Computed values

We ran DFT (r2SCAN) on a CuAg5(102) slab (P4/mmm, tetragonal) and found that its surface energy is 1.04 J/m2.
When ZnZrN2 (I41/amd, tetragonal) is calculated with DFT (r2SCAN), the density is 6.61 g/cm³, the energy above competing phases is 77 meV/atom and the cohesive energy is 5.23 eV/atom.